DFT results

Ru (ruthenium metal) (P6_3/mmc), Rh replacing Ru at the 1/3⟨11-20⟩(0001) edge dislocation, Burgers vector 1/3⟨11-20⟩, line along ⟨1-100⟩, glide plane (0001), one defect per 9.3 Å of line by DFT (PBEsol) -> nearest-neighbor distance of Rh at the dislocation core 2.58 angstrom, Löwdin charge on Rh at the dislocation core 0.15 e, distance of the lowest-energy site from the dislocation core centre 2.3 angstrom, excess Voronoi volume of its most stable site in the clean dislocation core 11.2 %